DFT results

ordered Cs₀.₂₅Rb₀.₂₅Li₀.₅Br (Imm2); DFT (LDA) (remark: doubtful); hole mass (harmonic mean over directions): 0.999 m_e
ordered Sn₀.₅Si₀.₅O₂ (Cc); DFT-PBEsol (remark: doubtful); hole mass (harmonic mean over directions): 3.896 m_e
IrGeSe (P2₁); DFT-HSE06 (remark: doubtful); hole mass (harmonic mean over directions): 0.509 m_e
ordered HfSe₁.₂₅S₀.₇₅ (Pm); GLLB-SC; hole mass (harmonic mean over directions): 0.337 m_e
ordered PbS₀.₂Te₀.₈ (R-3m); DFT-PBEsol; hole mass (harmonic mean over directions): 0.109 m_e; shear modulus (Hill average): 27.59 GPa; Young's modulus (Hill average): 69.32 GPa; elastic constant C11: 82.75 GPa; elastic constant C12: 23.23 GPa
AgBSe₂ (P-1), 2D slab, 2-layer; rVV10; hole mass (harmonic mean over directions): 1.624 m_e
MgHgZnTe3 (Cm); PBEsol+D3; hole mass (harmonic mean over directions): 0.164 m_e
ordered LiCu₃Zr₀.₅Ti₀.₅Te₄ (F-43m); rSCAN; hole mass (harmonic mean over directions): 0.461 m_e
Sr5SSe4 (I4/mmm); DFT-PBEsol; hole mass (harmonic mean over directions): 0.425 m_e; shear modulus (Hill average): 30.17 GPa; Young's modulus (Hill average): 74.47 GPa; elastic constant C11: 84.62 GPa; elastic constant C12: 40.00 GPa
ordered LaIn₀.₂₅Ga₀.₇₅O₃ (P-1); DFT-r2SCAN (remark: doubtful); hole mass (harmonic mean over directions): 2.384 m_e
Al3B3N3SbP2 (P31m); DFT-r2SCAN; hole mass (harmonic mean over directions): 0.392 m_e; energy of mixing from AlBNP and AlBNSb in the P3m1 structure: -2.136 meV/atom
ordered LiBr₀.₅I₀.₅ (I-42d); r2SCAN+D4; hole mass (harmonic mean over directions): 1.471 m_e
BaCoTe₂O₈ (C2/m); DFT-r2SCAN (remark: doubtful); hole mass (harmonic mean over directions): 3.034 m_e
ordered Sn₁.₅Si₁.₅N₄ (Cc); DFT-r2SCAN (remark: doubtful); hole mass (harmonic mean over directions): 1.471 m_e
half-Heusler TaCoSn; DFT-HSE06 (remark: doubtful); hole mass (harmonic mean over directions): 1.149 m_e
CoAlCl₆ (cobalt aluminum chloride) (C2); DFT (LDA) (remark: doubtful); hole mass (harmonic mean over directions): 3.957 m_e
Sn2Ge2S3Se5 (Pm); DFT (LDA) (remark: doubtful: the gap is so narrow that the bands may be inverted); hole mass (harmonic mean over directions): 0.432 m_e
Ba3SrCa2O6 (P-62m); optB88-vdW; hole mass (harmonic mean over directions): 0.901 m_e
MgCu2SiS4 (I-42m); DFT-r2SCAN; hole mass (harmonic mean over directions): 0.754 m_e
PtSnMoS₆ (platinum tin molybdenum sulfide) (P312); DFT-r2SCAN (remark: doubtful: the gap is so narrow that the bands may be inverted); hole mass (harmonic mean over directions): 0.660 m_e
CsMnBiCl₆ (cesium manganese bismuth chloride) (P312); r2SCAN+rVV10 (remark: doubtful); hole mass (harmonic mean over directions): 5.176 m_e
PtGaS (P21); rev-vdW-DF2 (remark: doubtful: the gap is so narrow that the bands may be inverted); hole mass (harmonic mean over directions): 0.250 m_e
Rb₂CuAuCl₆ (rubidium copper gold chloride) (I4/mmm); DFT (LDA); hole mass (harmonic mean over directions): 0.463 m_e
Ti₂N₂O (Cmc2₁); DFT (LDA) (remark: doubtful); hole mass (harmonic mean over directions): 1.906 m_e